With transition-state theory on optB88-vdW//r2SCAN+rVV10 (no better than guessing on published processes), we obtain for the initial uptake of TaCl5 after the inhibitor (dimethylamino)trimethylsilane (100 Pa; a layer with a one-molecule gap in each cell wherever it stays) on clean W(110) surface versus an a-SiO2 surface with 4.1 OH groups per nm² (precursor gas at 10 Pa) (remark: r2SCAN+rVV10 missed its lab check on sticking probabilities; first steps on ideal surfaces, not a film's selectivity; one patch of a glass that a learned potential made; the slab has a lower form; this approach missed its lab check on selectivity; uptake on W(110) may be too high) a log10 of the relative uptake rate on W(110) versus SiO2 at 250 °C of 3.4.